Calculated properties

## amorphous InGaZnO_x (In/Ga/Zn molar ratio 2/1/1), O atom (bonded to 3 In and 1 Ga; 2.95 Å from the defect) at an O vacancy holding two H (charge +2; as one H on metal and a hydroxyl; the missing O was bonded to 4 In; nearest metals In at 2.0 Å, In at 2.3 Å, In at 2.4 Å, In at 2.7 Å and In at 3.6 Å)
HSE06 on r2SCAN geometries results
remark: such values missed their lab check; a learned potential made the glass
electric quadrupole coupling constant C_Q of the O-17 nucleus: 2.89 MHz

## InGaZnO₄ with an amorphous structure, O atom (bonded to 1 In and 2 Zn; 1.66 Å from the defect) at an O vacancy (charge +2; the missing O was bonded to 1 In, 1 Ga and 1 Zn; nearest metals In at 1.7 Å, Zn at 2.1 Å, Zn at 3.0 Å, Ga at 3.1 Å and Ga at 3.4 Å)
r2SCAN results
remark: such values missed their lab check; a learned potential made the glass; includes a lasting rearrangement of the glass
electric quadrupole coupling constant C_Q of the O-17 nucleus: -5.71 MHz
quadrupole asymmetry parameter η: 0.73

## a-InGaO (In:Ga = 3:1), O atom (bonded to 4 In at 2.09 to 2.33 Å), sample 2, generated by quenching, no defect introduced
r2SCAN results
remark: such values missed their lab check; a learned potential made the glass
electric quadrupole coupling constant C_Q of the O-17 nucleus: 3.52 MHz
quadrupole asymmetry parameter η: 0.14

## amorphous In-Ga-Zn oxide (In:Ga:Zn = 5:1:6), O atom (bonded to 1 In and 3 Zn; 3.62 Å from the defect) at an O vacancy holding two H (charge +2; as one H on metal and a hydroxyl; the missing O was bonded to 3 In; nearest metals In at 2.0 Å, In at 2.3 Å, In at 2.6 Å, In at 2.9 Å and In at 3.3 Å)
HSE06 on r2SCAN geometries results
remark: such values missed their lab check; a learned potential made the glass
electric quadrupole coupling constant C_Q of the O-17 nucleus: 1.54 MHz

## a-InGaO (In:Ga = 2:1), O atom (bonded to 3 In and 1 Ga; 2.89 Å from the defect) at interstitial H (charge -1; as H on metal; nearest metals In at 1.8 Å, In at 2.2 Å, In at 2.5 Å, In at 3.0 Å and In at 3.2 Å)
HSE06 on r2SCAN geometries results
remark: such values missed their lab check; a learned potential made the glass; usually not the lowest form at this charge; includes a lasting rearrangement of the glass
electric quadrupole coupling constant C_Q of the O-17 nucleus: 4.62 MHz

## Ga₂O₃ with an amorphous structure, O atom (neighbours Ga at 1.84 Å (which has 4 O), Ga at 1.96 Å (5 O), Ga at 2.04 Å (4 O); 2.48 Å from the defect) at an O vacancy (charge 0; the missing O was bonded to 3 Ga; nearest metals Ga at 1.4 Å, Ga at 1.6 Å, Ga at 2.1 Å, Ga at 3.0 Å and Ga at 3.4 Å)
r2SCAN results
remark: such values missed their lab check; a learned potential made the glass
electric quadrupole coupling constant C_Q of the O-17 nucleus: 6.05 MHz
quadrupole asymmetry parameter η: 0.84

## a-InZnO (In:Zn = 1:1), O atom (bonded to 2 In and 2 Zn; 2.77 Å from the defect) at an O vacancy holding one H (charge -1; as H on metal; the missing O was bonded to 2 In and 1 Zn; nearest metals In at 1.6 Å, In at 1.8 Å, Zn at 2.3 Å, In at 3.2 Å and In at 3.3 Å)
LAK on r2SCAN geometries results
remark: such values missed their lab check; a learned potential made the glass; the structure isn't a minimum in HSE06; it may ionize in a larger cell; metals trap two of the electrons, and in HSE06 such forms are almost never as stable as charge +1
electric quadrupole coupling constant C_Q of the O-17 nucleus: 2.61 MHz

## amorphous InGaZnO_x (In/Ga/Zn molar ratio 2/2/1), O atom (bonded to 2 Ga and 1 Zn at 1.84 to 1.92 Å), sample 1, generated by quenching, no defect introduced
r2SCAN with semicore states results
remark: such values missed their lab check; a learned potential made the glass
electric quadrupole coupling constant C_Q of the O-17 nucleus: 5.02 MHz

## amorphous InGaZnO_x (In/Ga/Zn molar ratio 2/3/1), O atom (bonded to 1 In, 1 Ga and 2 Zn; to 1 In, 1 Ga and 1 Zn without the defect; 2.86 Å from the defect) at interstitial H (charge -1; as a hydroxyl; nearest metals Zn at 2.4 Å, In at 2.5 Å, In at 2.5 Å, In at 2.6 Å and In at 2.9 Å)
LAK on r2SCAN geometries results
remark: such values missed their lab check; a learned potential made the glass; metals trap two of the electrons, and in HSE06 such forms are almost never as stable as charge +1; includes a lasting rearrangement of the glass
electric quadrupole coupling constant C_Q of the O-17 nucleus: -3.40 MHz

## a-InGaO (In:Ga = 1:1), O atom (bonded to 3 In and 1 Ga; 3.12 Å from the defect) at interstitial H (charge +1; as a hydroxyl; nearest metals In at 2.6 Å, In at 2.7 Å, In at 2.7 Å, In at 3.0 Å and Ga at 3.0 Å)
LAK on r2SCAN geometries results
remark: such values missed their lab check; a learned potential made the glass; includes a lasting rearrangement of the glass
electric quadrupole coupling constant C_Q of the O-17 nucleus: -1.87 MHz